DFT results

Task: estimate the r2SCAN+rVV10 result for a niobium substitutional on aluminum (15-fold site) in triclinic Fe<sub>3</sub>Al<sub>2</sub>Si<sub>3</sub> (space group P-1) (substituted fraction x = 1/8).
Answer: net spin moment of the cell 2 μB and largest spin moment on one atom 0.890 μB

Q: What does SevenNet-l3i5 (machine-learned potential) give for the neutral zinc vacancy (site 2 of 4) in monoclinic Mg<sub>4</sub>LaZn<sub>8</sub> (space group C2/m) (pure-element reservoirs, 26-atom supercell)?
A: The formation energy is 0.74 eV.

Q: What does MACE-MPA-0 (machine-learned potential) give for the (11-20) surface plane of hexagonal TiS (space group P6<sub>3</sub>/mmc) (8.0 Å thick)?
A: The surface energy is 1.13 J/m².

Q: What does PET-OMat-S (machine-learned potential) give for the (10-10) surface plane of hexagonal MnCuGa (space group P-62m) (20.1 Å thick)?
A: The surface energy is 1.30 J/m².

Task: estimate the r²SCAN result for a neutral Au vacancy (5-fold site) in Sr2Au3AgGa4 (space group P-4m2) (30-atom cell).
Answer: mean outward shift of the defect site's first shell of neighbours -0.165 Å and largest shift of a host atom 0.317 Å

Q: What does HSE give for monoclinic La<sub>2</sub>GaN<sub>3</sub> (space group C2/c)?
A: The calculated widest gap near the Fermi level is 2.639 eV and the calculated gap between filled and empty levels is 2.639 eV.

Q: What does r2SCAN+D3(BJ) give for Hf2SnS4Se2 (space group Cm)?
A: The calculated widest gap near the Fermi level is 0.962 eV and the calculated gap between filled and empty levels is 0.962 eV.

Task: estimate the MACE-MPA-0 (machine-learned potential) result for monoclinic ordered BeMg<sub>2.5</sub>Zn<sub>0.5</sub>S<sub>4</sub> (space group C2).
Answer: formation energy -1.22 eV per atom